compound  system  functional  remark  result
a-In–Ga–Zn–O with cation ratio In:Ga:Zn = 2:1:3  O atom (bonded to 2 In, 1 Ga and 1 Zn; 2.73 Å from the defect) at an O vacancy holding one H (charge +1; as H on metal; the missing O was bonded to 2 In and 2 Zn; nearest metals Zn at 2.0 Å, In at 2.1 Å, In at 2.4 Å, Zn at 2.5 Å and Zn at 3.5 Å)  HSE06 on r2SCAN geometries  such values missed their lab check; a learned potential made the glass  ¹⁷O NMR quadrupolar coupling parameter C_Q -2.24 MHz
a-Ga-Zn-O (cation ratio Ga:Zn = 1:2)  O atom (bonded to 2 Ga and 1 Zn at 1.87 to 2.11 Å), defect-free, melt-quenched sample 4  HSE06 on r2SCAN geometries  such values missed their lab check; a learned potential made the glass  ¹⁷O NMR quadrupolar coupling parameter C_Q 5.07 MHz
amorphous Ga-Zn oxide (Ga:Zn = 1:1)  O atom (bonded to 2 Ga and 1 Zn; 2.90 Å from the defect) at an O vacancy holding one H (charge +1; as H on metal; the missing O was bonded to 3 Ga; nearest metals Ga at 1.9 Å, Ga at 2.4 Å, Ga at 2.8 Å, Zn at 2.9 Å and Zn at 3.4 Å)  r²SCAN  such values missed their lab check; a learned potential made the glass  ¹⁷O NMR quadrupolar coupling parameter C_Q 4.73 MHz; electric field gradient asymmetry parameter 0.81
a-Ga-Zn-O (cation ratio Ga:Zn = 1:5)  O atom (bonded to 4 Zn; 2.97 Å from the defect) (the lower in coupling of 2 such) at an O vacancy with one H 2.3 Å away (charge -1; as H on metal; the missing O was bonded to 1 Ga and 3 Zn; the metals nearest to the vacant site are Zn at 1.3 Å, Ga at 1.5 Å, Zn at 2.0 Å, Zn at 2.4 Å and Zn at 3.5 Å)  LAK on r2SCAN geometries  such values missed their lab check; a learned potential made the glass; metals trap two of the electrons, and in HSE06 such forms are almost never as stable as charge +1  ¹⁷O NMR quadrupolar coupling parameter C_Q -1.12 MHz
a-In-Zn-O (cation ratio In:Zn = 1:5)  O atom (bonded to 1 In and 3 Zn at 1.93 to 2.10 Å), defect-free, melt-quenched sample 6  HSE06 on r2SCAN geometries  such values missed their lab check; a learned potential made the glass  ¹⁷O NMR quadrupolar coupling parameter C_Q 2.66 MHz
a-Ga-Zn-O (cation ratio Ga:Zn = 2:1)  O atom (bonded to 1 Ga and 2 Zn; 2.68 Å from the defect) at an O vacancy with one H 3.4 Å away (charge +1; as H on metal; the missing O was bonded to 2 Ga and 1 Zn; the metals nearest to the vacant site are Ga at 1.7 Å, Ga at 2.0 Å, Zn at 2.1 Å, Ga at 3.3 Å and Zn at 3.4 Å)  r²SCAN  such values missed their lab check; a learned potential made the glass  ¹⁷O NMR quadrupolar coupling parameter C_Q 5.40 MHz; electric field gradient asymmetry parameter 0.46
a-In–Ga–Zn–O with cation ratio In:Ga:Zn = 3:2:1  O atom (bonded to 1 In, 1 Ga and 2 Zn; 3.67 Å from the defect) at interstitial H (charge +1; as a hydroxyl; nearest metals Ga at 2.2 Å, Ga at 2.4 Å, Zn at 2.5 Å, In at 3.0 Å and In at 3.0 Å)  LAK on r2SCAN geometries  such values missed their lab check; a learned potential made the glass; the sign means little, as η is near 1  ¹⁷O NMR quadrupolar coupling parameter C_Q 2.00 MHz
a-In-Ga-O (cation ratio In:Ga = 2:1)  O atom (bonded to 2 In and 2 Ga at 1.99 to 2.48 Å), defect-free, melt-quenched sample 8  HSE06 on r2SCAN geometries  such values missed their lab check; a learned potential made the glass  ¹⁷O NMR quadrupolar coupling parameter C_Q 2.41 MHz
a-In–Ga–Zn–O with cation ratio In:Ga:Zn = 1:4:1  O atom (bonded to 3 Ga and 1 Zn; 3.03 Å from the defect) at interstitial H (charge -1; as H on metal; nearest metals In at 1.8 Å, In at 3.0 Å, Ga at 3.1 Å, Ga at 3.2 Å and Ga at 3.2 Å)  LAK on r2SCAN geometries  such values missed their lab check; a learned potential made the glass; usually not the lowest form at this charge; includes a lasting rearrangement of the glass  ¹⁷O NMR quadrupolar coupling parameter C_Q -1.86 MHz
a-In–Ga–Zn–O with cation ratio In:Ga:Zn = 4:1:1  O atom (bonded to 2 In, 1 Ga and 1 Zn at 1.97 to 2.26 Å), defect-free, melt-quenched sample 7  r²SCAN  such values missed their lab check; a learned potential made the glass  ¹⁷O NMR quadrupolar coupling parameter C_Q 2.98 MHz; electric field gradient asymmetry parameter 0.46
a-In-Zn-O (cation ratio In:Zn = 5:1)  O atom (bonded to 3 In and 1 Zn at 2.06 to 2.21 Å), defect-free, melt-quenched sample 5  r²SCAN  such values missed their lab check; a learned potential made the glass  ¹⁷O NMR quadrupolar coupling parameter C_Q 2.74 MHz; electric field gradient asymmetry parameter 0.31
amorphous Ga-Zn oxide (Ga:Zn = 5:1)  O atom (bonded to 3 Ga and 1 Zn; to 2 Ga and 1 Zn without the defect; 2.72 Å from the defect) at interstitial H (charge -1; as a hydroxyl; nearest metals Ga at 2.4 Å, Ga at 2.5 Å, Ga at 2.5 Å, Ga at 2.6 Å and Zn at 2.6 Å)  LAK on r2SCAN geometries  such values missed their lab check; a learned potential made the glass; metals trap two of the electrons; includes a lasting rearrangement of the glass; the sign means little, as η is near 1  ¹⁷O NMR quadrupolar coupling parameter C_Q 2.67 MHz
a-In-Ga-O (cation ratio In:Ga = 3:1)  O atom (bonded to 4 In; 2.58 Å from the defect) at an O vacancy holding one H (charge +1; as H on metal; the missing O was bonded to 4 In; nearest metals In at 1.9 Å, In at 2.3 Å, In at 2.6 Å, In at 2.8 Å and In at 3.3 Å)  LAK on r2SCAN geometries  such values missed their lab check; a learned potential made the glass  ¹⁷O NMR quadrupolar coupling parameter C_Q 1.82 MHz
a-In–Ga–Zn–O with cation ratio In:Ga:Zn = 1:3:6  O atom (bonded to 2 Ga and 1 Zn; 2.78 Å from the defect) at an O vacancy holding one H (charge +1; as H on metal; the missing O was bonded to 4 Zn; nearest metals Zn at 2.0 Å, Zn at 2.0 Å, Zn at 2.9 Å, Zn at 2.9 Å and Zn at 3.3 Å)  LAK on r2SCAN geometries  such values missed their lab check; a learned potential made the glass  ¹⁷O NMR quadrupolar coupling parameter C_Q 4.69 MHz
a-In-Ga-O (cation ratio In:Ga = 1:1)  O atom (bonded to 4 In; 3.07 Å from the defect) at an O vacancy (charge +2; the missing O was bonded to 2 In and 1 Ga; nearest metals In at 2.3 Å, In at 2.4 Å, Ga at 3.3 Å, In at 3.4 Å and In at 3.6 Å)  LAK on r2SCAN geometries  such values missed their lab check; a learned potential made the glass  ¹⁷O NMR quadrupolar coupling parameter C_Q -1.63 MHz
Ga$_2$O$_3$ in the amorphous state  O atom (bonded to 3 Ga at 1.84 to 2.04 Å) (the lower in coupling of 2 such), defect-free, melt-quenched sample 7  HSE06 on r2SCAN geometries  such values missed their lab check; a learned potential made the glass  ¹⁷O NMR quadrupolar coupling parameter C_Q 4.82 MHz
a-In–Ga–Zn–O with cation ratio In:Ga:Zn = 2:3:1  O atom (bonded to 3 Ga at 1.84 to 1.97 Å), defect-free, melt-quenched sample 4  r²SCAN  such values missed their lab check; a learned potential made the glass  ¹⁷O NMR quadrupolar coupling parameter C_Q 5.27 MHz; electric field gradient asymmetry parameter 0.60
a-In–Ga–Zn–O with cation ratio In:Ga:Zn = 1:2:1  O atom (bonded to 2 Ga and 2 Zn; 3.15 Å from the defect) at an O vacancy holding one H (charge -1; as H on metal; the missing O was bonded to 1 In, 1 Ga and 1 Zn; nearest metals Ga at 1.6 Å, Zn at 1.7 Å, In at 2.5 Å, Zn at 3.2 Å and Ga at 3.2 Å)  HSE06 on r2SCAN geometries  such values missed their lab check; a learned potential made the glass; metals trap two of the electrons, and in HSE06 such forms are almost never as stable as charge +1  ¹⁷O NMR quadrupolar coupling parameter C_Q 3.02 MHz
a-In–Ga–Zn–O with cation ratio In:Ga:Zn = 10:1:1  O atom (bonded to 3 In and 1 Ga; 2.85 Å from the defect) at interstitial H (charge -1; as a hydroxyl; nearest metals In at 2.5 Å, In at 2.7 Å, In at 2.8 Å, Ga at 2.8 Å and Ga at 2.9 Å)  r²SCAN  such values missed their lab check; a learned potential made the glass; it may ionize in a larger cell; metals trap two of the electrons, and in HSE06 such forms are almost never as stable as charge +1  ¹⁷O NMR quadrupolar coupling parameter C_Q 4.82 MHz; electric field gradient asymmetry parameter 0.25
a-In-Zn-O (cation ratio In:Zn = 2:1)  O atom (bonded to 3 In; 3.57 Å from the defect) at an O vacancy holding one H (charge +1; as H on metal; the missing O was bonded to 3 In and 1 Zn; nearest metals In at 2.0 Å, Zn at 2.2 Å, In at 2.2 Å, In at 2.7 Å and Zn at 3.3 Å)  HSE06 on r2SCAN geometries  such values missed their lab check; a learned potential made the glass  ¹⁷O NMR quadrupolar coupling parameter C_Q 2.12 MHz
a-In–Ga–Zn–O with cation ratio In:Ga:Zn = 1:3:2  O atom (bonded to 2 Ga and 1 Zn; 3.67 Å from the defect) at interstitial H (charge -1; as a hydroxyl; nearest metals Zn at 2.6 Å, Zn at 2.7 Å, Ga at 2.7 Å, In at 2.8 Å and Ga at 2.9 Å)  LAK on r2SCAN geometries  such values missed their lab check; a learned potential made the glass; metals trap two of the electrons, and in HSE06 such forms are almost never as stable as charge +1  ¹⁷O NMR quadrupolar coupling parameter C_Q 6.03 MHz
a-In–Ga–Zn–O with cation ratio In:Ga:Zn = 1:1:2  O atom (bonded to 3 In; to 4 In without the defect; 2.98 Å from the defect) at an O vacancy holding one H (charge -1; as H on metal; the missing O was bonded to 2 In and 2 Zn; nearest metals Zn at 1.7 Å, Zn at 2.0 Å, In at 2.1 Å, In at 2.1 Å and In at 3.1 Å)  LAK on r2SCAN geometries  such values missed their lab check; a learned potential made the glass; it may ionize in a larger cell; metals trap two of the electrons, and in HSE06 such forms are almost never as stable as charge +1  ¹⁷O NMR quadrupolar coupling parameter C_Q 5.18 MHz
amorphous In-Ga-Zn oxide (In:Ga:Zn = 3:1:1)  O atom (bonded to 4 In; 3.00 Å from the defect) at an O vacancy holding one H (charge -1; as H on metal; the missing O was bonded to 2 In, 1 Ga and 1 Zn; nearest metals Zn at 2.0 Å, Ga at 2.1 Å, In at 2.3 Å, In at 2.5 Å and In at 3.2 Å)  HSE06 on r2SCAN geometries  such values missed their lab check; a learned potential made the glass; it may ionize in a larger cell; metals trap two of the electrons, and in HSE06 such forms are almost never as stable as charge +1  ¹⁷O NMR quadrupolar coupling parameter C_Q 3.06 MHz
a-InGaZnO$_4$ obtained at a quenching rate of 270 K ps⁻¹  O atom (bonded to 1 In, 1 Ga and 2 Zn; 3.13 Å from the defect) at an O vacancy with one H 4.0 Å away (charge +1; as H on metal; the missing O was bonded to 1 In and 2 Zn; the metals nearest to the vacant site are Zn at 1.8 Å, In at 2.2 Å, Zn at 2.3 Å, In at 2.8 Å and Ga at 3.1 Å)  LAK on r2SCAN geometries  such values missed their lab check; a learned potential made the glass; includes a lasting rearrangement of the glass  ¹⁷O NMR quadrupolar coupling parameter C_Q 3.61 MHz
a-In-Zn-O (cation ratio In:Zn = 1:3)  O atom (bonded to 2 In and 2 Zn; 3.00 Å from the defect) at an O vacancy holding one H (charge -1; as H on metal; the missing O was bonded to 1 In and 3 Zn; nearest metals Zn at 1.3 Å, In at 2.0 Å, Zn at 2.1 Å, Zn at 2.3 Å and Zn at 3.1 Å)  HSE06 on r2SCAN geometries  such values missed their lab check; a learned potential made the glass; it may ionize in a larger cell; metals trap two of the electrons, and in HSE06 such forms are almost never as stable as charge +1  ¹⁷O NMR quadrupolar coupling parameter C_Q 4.20 MHz
amorphous In-Ga-Zn oxide (In:Ga:Zn = 5:1:6)  O atom (bonded to 3 In and 1 Zn at 2.12 to 2.20 Å), defect-free, quenched sample 5  HSE06 on r2SCAN geometries  such values missed their lab check; a learned potential made the glass  ¹⁷O NMR quadrupolar coupling parameter C_Q 4.30 MHz
a-In-Zn-O (cation ratio In:Zn = 1:1)  O atom (bonded to 2 In and 2 Zn; 3.20 Å from the defect) at an O vacancy (charge 0; the missing O was bonded to 2 In and 2 Zn; nearest metals In at 1.4 Å, Zn at 1.7 Å, In at 2.6 Å, Zn at 2.7 Å and Zn at 3.0 Å)  HSE06 on r2SCAN geometries  such values missed their lab check; a learned potential made the glass; it may ionize in a larger cell  ¹⁷O NMR quadrupolar coupling parameter C_Q -2.69 MHz
a-In-Ga-O (cation ratio In:Ga = 1:2)  O atom (bonded to 4 Ga at 1.90 to 2.17 Å), defect-free, melt-quenched sample 5  r²SCAN  such values missed their lab check; a learned potential made the glass  ¹⁷O NMR quadrupolar coupling parameter C_Q -3.10 MHz; electric field gradient asymmetry parameter 0.88
a-In-Ga-O (cation ratio In:Ga = 1:5)  O atom (bonded to 1 In and 2 Ga; 3.23 Å from the defect) at an O vacancy holding two H (charge 0; as two H on metals; the missing O was bonded to 3 Ga; nearest metals Ga at 1.9 Å, Ga at 1.9 Å, Ga at 2.1 Å, Ga at 3.1 Å and Ga at 3.6 Å)  HSE06 on r2SCAN geometries  such values missed their lab check; a learned potential made the glass  ¹⁷O NMR quadrupolar coupling parameter C_Q 5.21 MHz
a-In–Ga–Zn–O with cation ratio In:Ga:Zn = 3:1:2  O atom (bonded to 2 In and 2 Zn; 2.67 Å from the defect) at an O vacancy (charge 0; the missing O was bonded to 3 In and 1 Ga; nearest metals In at 1.9 Å, In at 2.1 Å, In at 2.3 Å, Ga at 2.9 Å and Zn at 3.3 Å)  HSE06 on r2SCAN geometries  such values missed their lab check; a learned potential made the glass  ¹⁷O NMR quadrupolar coupling parameter C_Q 2.41 MHz
a-In–Ga–Zn–O with cation ratio In:Ga:Zn = 2:1:2  O atom (bonded to 2 In and 1 Ga; 3.48 Å from the defect) at interstitial H (charge -1; as a hydroxyl; nearest metals Zn at 2.3 Å, Zn at 2.4 Å, In at 2.4 Å, Zn at 2.5 Å and Ga at 3.3 Å)  r²SCAN  such values missed their lab check; a learned potential made the glass; it may ionize in a larger cell; metals trap two of the electrons, and in HSE06 such forms are almost never as stable as charge +1  ¹⁷O NMR quadrupolar coupling parameter C_Q 5.26 MHz; electric field gradient asymmetry parameter 0.43